crystal & system & method & ⟨d(Na–Te)⟩ (defect Na, 3 neighbors, 64-site cell, 1 k-point) [Å] \\
\hline
zincblende cadmium telluride & complex of Na at the Cd position and Ag at the Cd position, charge state 0, Cs symmetry & PBEsol at r2SCAN's lattice & 3.130 \\